DFT results

r2SCAN+rVV10 gives Bi2K3NdSe6 (space group C2/m) a ΔE_f of -1.30 eV per atom.
r2SCAN+rVV10 predicts that CsErSe2 (space group R-3m) has a ΔE_f of -2.03 eV per atom.
r2SCAN+rVV10 gives C26H30Cu2N4O10 (space group P-1) a ΔE_f of -0.35 eV per atom.
r2SCAN+rVV10 gives TaTe3 (space group P21/m) a ΔE_f of -0.34 eV per atom.
r2SCAN gives GeInPt2Sr (space group P4/nmm) a ΔE_f of -0.86 eV per atom.
r2SCAN predicts that GaAm2SbO7 (space group Imma) has a ΔE_f of -2.53 eV per atom.
r2SCAN+rVV10 gives MoNbS4 (space group P-6m2) a ΔE_f of -1.09 eV per atom.
r2SCAN predicts that potassium ruthenate(VI) (K2RuO4) (space group Pnma) has a ΔE_f of -1.47 eV per atom.